Rh3Y2GeH2 in #166
functional: r2SCAN
heat of formation: -0.68 eV atom⁻¹

Sr(BrO3)2 in Fdd2
functional: r2SCAN+rVV10
heat of formation: -0.78 eV atom⁻¹

SnICl in #62
functional: rev-vdW-DF2
heat of formation: -0.87 eV atom⁻¹

LiSr(CO3)F in P-6
functional: r2SCAN+rVV10
heat of formation: -2.65 eV atom⁻¹